Calculated properties

quartz (SiO₂) (P3₂21), Mg(Si)-B(Si) complex, charge -1, atom: Mg with 4 O at 1.83 to 2.03 Å, part of the defect
functional: PBEsol ΔSCF on r2SCAN geometries
remark: such values missed their lab check, which had only other elements; the frozen core may make Mg's shifts 10 to 20% too large
Mg 2p XPS chemical shift vs. Mg on the Si site (q = -2): 2.65 eV

c-BN, Hᵢ-Mg(B) complex, charge 0, atom: Mg with 4 N at 1.82 to 1.84 Å, part of the defect
functional: PBEsol ΔSCF on r2SCAN geometries
remark: such values missed their lab check, which had only other elements; the frozen core may make Mg's shifts 10 to 20% too large
Mg 2p XPS chemical shift vs. Mg on the B site (q = -1): 1.39 eV